Calculated properties

Bi2Sn2Te5 (P-3m1, #164) by rev-vdW-DF2 → magnetic moment per atom 0.0 μ_B/atom
AgBiS (Pnma, #62) by r²SCAN+rVV10 → magnetic moment per atom 0.0 μ_B/atom
NbGaGe (Fdd2, #43) by r²SCAN+rVV10 → magnetic moment per atom 0.0 μ_B/atom
Pd4Zn3Al (I4/mmm, #139) by r²SCAN → magnetic moment per atom 0.0 μ_B/atom
Nd4AsS3 (I4/mmm) by r²SCAN+rVV10 (remark: 4f moments left out) → magnetic moment per atom 0.0 μ_B/atom
NaFe(TeO3)2 (Pbca, #61) by r²SCAN+U → magnetic moment per atom 0.0 μ_B/atom
CaGa2Te4 (Cccm, #66) by r²SCAN+rVV10 → magnetic moment per atom 0.0 μ_B/atom
Ba2Lu2O5 (Pbam) by r²SCAN → magnetic moment per atom 0.0 μ_B/atom
Bi24RhAs7S48 (P1, #1) by r²SCAN+rVV10 → magnetic moment per atom 0.0 μ_B/atom
MgCdTeSe (R3m, #160) by HSE06+D3 → magnetic moment per atom 0.0 μ_B/atom
Lu2RuSn2 (C2/m) by r²SCAN → magnetic moment per atom 0.0 μ_B/atom
Li2MnO2 (P-3m1, #164) by r²SCAN+U → magnetic moment per atom 0.0 μ_B/atom
Mg2TaIr3 (Cmmm) by r²SCAN → magnetic moment per atom 0.0 μ_B/atom
ZrNb2C3 (Immm, #71) by GGA-PBEsol → magnetic moment per atom 0.0 μ_B/atom
L12 TiCo3 (Pm-3m) by r²SCAN → magnetic moment per atom 0.7 μ_B/atom
RbFeMo2O8 (P-3, #147) by r²SCAN+U+rVV10 → magnetic moment per atom 0.0 μ_B/atom
La16Pd15SnSb32 (I-42m, #121) by r²SCAN+rVV10 → magnetic moment per atom 0.0 μ_B/atom
Tb2PdAg (Fm-3m, #225) by r²SCAN (remark: 4f moments left out) → magnetic moment per atom 0.0 μ_B/atom
HgCd2S3 (Cc, #9) by HSE → magnetic moment per atom 0.0 μ_B/atom
Tb3Ni2B2N3 (I4/mmm, #139) by r²SCAN (remark: 4f moments left out) → magnetic moment per atom 0.0 μ_B/atom
Y11Al20RuO48 (F222) by r²SCAN (remark: the magnetic order is undecided) → magnetic moment per atom 0.0 μ_B/atom
MnIn7As8S32 (I-4, #82) by r²SCANh (remark: the magnetic order is undecided) → magnetic moment per atom 0.1 μ_B/atom
TiPt6Ga (P4/mmm) by BEEF-vdW → magnetic moment per atom 0.0 μ_B/atom
Mg2Rh3Sn (Cmmm) by r²SCAN → magnetic moment per atom 0.0 μ_B/atom
Pt3Se4 (R-3m) by vdW-DF-cx → magnetic moment per atom 0.0 μ_B/atom
Ge2SiO6 (C2/c) by r²SCAN → magnetic moment per atom 0.0 μ_B/atom
ordered Hg0.25Zn0.75O (Pmn21, #31) by r²SCAN → magnetic moment per atom 0.0 μ_B/atom
CrZrSbO6 (P42nm, #102) by HSE → magnetic moment per atom 0.0 μ_B/atom
Mg3Ir2In2 (P63/mmc, #194) by r²SCAN → magnetic moment per atom 0.0 μ_B/atom
ZrW2O8 (C2/c, #15) by r²SCAN → magnetic moment per atom 0.0 μ_B/atom
cubic Laves phase TaBe2 by r²SCAN → magnetic moment per atom 0.0 μ_B/atom
YScS2 (R-3m, #166) by r²SCAN+rVV10 → magnetic moment per atom 0.0 μ_B/atom